Computed values

the study of a defect (r²SCAN+rVV10, against HSE06's band edges) gives Bi on Te's site in Ag2Ga2Te3S (C2) a defect's formation energy in mid-gap, under the growth that favours it of 1.49 eV and a defect's formation energy in mid-gap on its cheapest site, under the growth that favours it of 1.49 eV.
r2SCAN predicts that orthorhombic Mn4GeP (Pnma) has a density of 6.44 g/cm³, an energy above competing phases of 2 meV/atom, a cohesive energy of 3.75 eV/atom and a states at Fermi level of 0.31 per eV per atom.
HSE06 predicts that rhombohedral K3Au3Sb2 (R-3m) has a calculated least direct gap of 1.41 eV.
r2SCAN gives orthorhombic K3AuTe (Cmcm) a volume of 39.9 Å³/atom.
the study of a defect (r²SCAN, against HSE06's band edges) gives tantalum in an interstitial position in triclinic BiNbO4 (P-1) a defect's formation energy in mid-gap, under the growth that favours it of 1.57 eV and an interstitial's formation energy in mid-gap, from its element of -3.21 eV.
r2SCAN gives a nitrogen interstitial in orthorhombic Dy2FeN3 (Immm) (remark: may include the filling of a band) a binding energy of one added N atom of -2.62 eV.
r2SCAN gives cubic ZrCu4Ag(111) surface (F-43m) a surface energy of 1.76 J/m2.
the study of a defect (r²SCAN+rVV10, against HSE06's band edges) predicts that interstitial Cd in Ga4SnSb2Te (I-42m) has a defect's formation energy in mid-gap, under the growth that favours it of 2.26 eV and an interstitial's formation energy in mid-gap, from its element of 2.06 eV.
r2SCAN gives FeCo4Ga (C2/m) an energy of the cheapest swap of two unlike atoms of 0.01 eV.
r²SCAN+rVV10 gives tetragonal Hf2GaSb3 (P-4m2) a shear modulus of 70 GPa and a Young's modulus of 171 GPa.
r2SCAN gives monoclinic HfMoSb4 (Cm) a bulk modulus of 97 GPa.
r²SCAN+rVV10 predicts that Ba2MnTe3 (Pnma) has a net moment of 0.00 μB/atom.